First-principles data

Formula & Symmetry & System & Functional & Remark & Result \\
\hline
InSn & No. 123 & 3 + 3 superlattice & r2SCAN-L & - & density of states within about 0.4 eV of the Fermi level 0.499 states/eV per atom \\
AlGaB$_{2}$N$_{3}$Sb & No. 160 & 2 + 2 superlattice & GAM & doubtful: differences from other cells or methods may come from unequal k-meshes, smearings or other settings & density of states within about 0.4 eV of the Fermi level 0.117 states/eV per atom \\
CoPdSi$_{2}$ & No. 4 & - & LAK & - & density of states within about 0.4 eV of the Fermi level 0.360 states/eV per atom \\
HfZrNi2Si4 & P4mm & - & MS1 & - & density of states within about 0.4 eV of the Fermi level 0.596 states/eV per atom \\
VNiGe & P-6m2 & - & DFT (LDA) & - & density of states within about 0.4 eV of the Fermi level 1.010 states/eV per atom \\
MnCoN$_{2}$ & No. 115 & 2 + 2 superlattice & DFT-PBEsol & - & density of states within about 0.4 eV of the Fermi level 0.753 states/eV per atom \\
CoNiIr$_{4}$Si$_{4}$ & No. 164 & 2 + 2 superlattice & DFT-PBEsol & - & density of states within about 0.4 eV of the Fermi level 0.359 states/eV per atom \\
AlB2-type yttrium disilicide & - & - & r2SCAN+D3(BJ)+SOC & - & density of states within about 0.4 eV of the Fermi level 0.497 states/eV per atom \\
SrPt$_{3}$B & No. 99 & - & DFT (LDA) & - & density of states within about 0.4 eV of the Fermi level 0.369 states/eV per atom \\
TiNbAl$_{2}$ & No. 123 & 2 + 2 superlattice & DFT-r2SCAN & - & density of states within about 0.4 eV of the Fermi level 0.637 states/eV per atom; Young's modulus (Hill average) 183.2 GPa; elastic constant C11 273.2 GPa; elastic constant C12 42.23 GPa; elastic constant C13 98.96 GPa; elastic constant C33 199.8 GPa \\
NiAu$_{2}$Zn & No. 123 & - & DFT-PBEsol & - & density of states within about 0.4 eV of the Fermi level 0.380 states/eV per atom \\
Hf$_{3}$Zr$_{3}$Pt$_{4}$Ni$_{2}$ & No. 6 & 1 + 1 superlattice & DFT (LDA) & - & density of states within about 0.4 eV of the Fermi level 0.740 states/eV per atom \\